We ran r2SCAN on MoGaB(010) (space group Cmcm, #63) and found that its work function is 3.95 eV. When Ta4Re4C(110) (space group P4/mmm, #123) is calculated with r2SCAN, the work function is 4.78 eV.